Computed values

Compound & Case & Functional & Remark & Quadrupole coupling C_Q of ²H [MHz] & Field-gradient asymmetry η \\
\hline
a-InGaZnO4 (cooling rate 3 K/ps) & H atom (of a hydroxyl; nearest O at 0.993 and 1.71 Å; its O has Ga at 1.97 Å (which has 4 O), In at 2.23 Å (5 O), In at 2.58 Å (6 O)) at interstitial H (charge -1; as a hydroxyl; nearest metals Ga at 2.3 Å, Ga at 2.5 Å, In at 2.7 Å, In at 2.9 Å and Ga at 2.9 Å) & HSE06 on r2SCAN geometries & such values missed their lab check, which had only other elements; a learned potential made the glass; it may ionize in a larger cell; metals trap two of the electrons, and in HSE06 such forms are almost never as stable as charge +1; includes a lasting rearrangement of the glass & 0.216 & 0.08 \\